With DFT (PBEsol), we obtain for Rb2AuBr4 in P4/mmm, #123 a θD from the mean sound velocity of 117.9 K.
With DFT (PBEsol), we obtain for Rh6Zn5B in Immm a θD from the mean sound velocity of 375.9 K.
With DFT (PBEsol), we obtain for Al2TeSe4 in I4/m, #87 a θD from the mean sound velocity of 241.6 K.
With SevenNet-l3i5 (machine-learned potential), we obtain for Hf3Co2PtGe3 in Amm2, #38 a θD from the mean sound velocity of 281.9 K.